DFT results

HSE06 on r2SCAN geometries predicts that an In atom (bonded to 5 O; 3.01 Å from the defect) at interstitial H (charge -1; as a hydroxyl; nearest metals Zn at 2.3 Å, Zn at 2.4 Å, In at 2.7 Å, Zn at 2.7 Å and Zn at 2.8 Å) in amorphous In-Zn-O with In:Zn = 1:3 (remark: such values missed their lab check, which had only other elements; a learned potential made the glass; it may ionize in a larger cell; metals trap two of the electrons, and in HSE06 such forms are almost never as stable as charge +1) has a C_Q(¹¹⁵In) of -103 MHz.
LAK on r2SCAN geometries gives an In atom (bonded to 5 O at 2.09 to 2.16 Å) in amorphous In-Ga-Zn oxide (In:Ga:Zn = 4:1:1) (defect-free, quenched sample 1) (remark: such values missed their lab check, which had only other elements; a learned potential made the glass) a C_Q(¹¹⁵In) of 174 MHz.
LAK on r2SCAN geometries gives an In atom (bonded to 5 O; 2.69 Å from the defect) at interstitial H (charge -1; as a hydroxyl; nearest metals Zn at 2.3 Å, Zn at 2.3 Å, Zn at 2.5 Å, In at 2.7 Å and In at 3.1 Å) in amorphous 4:2:3 indium-gallium-zinc oxide (remark: such values missed their lab check, which had only other elements; a learned potential made the glass; it may ionize in a larger cell; metals trap two of the electrons, and in HSE06 such forms are almost never as stable as charge +1) a C_Q(¹¹⁵In) of 200 MHz.
HSE06 on r2SCAN geometries predicts that an In atom (bonded to 5 O at 2.06 to 2.24 Å) in amorphous InGaZnO4 of low density (4.75 g/cm³) (defect-free, quenched sample 4) (remark: such values missed their lab check, which had only other elements; a learned potential made the glass) has a C_Q(¹¹⁵In) of -150 MHz.